First-principles data

HSE06 hybrid DFT predicts that Cu3Au-type VPt3 (311) (film thickness 7.0 Å) has a computed band gap of 0.00 eV.
HSE06 hybrid DFT predicts that the (100) surface of MoPt3 (I4/mmm) (5.8 Å film) has a computed band gap of 0.00 eV.
HSE06 hybrid DFT predicts that ScAl2 (11-20) (P6/mmm) (film thickness 6.7 Å) has a computed band gap of 0.00 eV. Experiment gives bulk ScAl2 (C15 (Cu2Mg type), Fd-3m) a band gap of 0 eV (a metal, no gap).
MN12-SX gives ordered K0.5Na0.5NbO3 (P4/mmm) a computed band gap of 3.22 eV.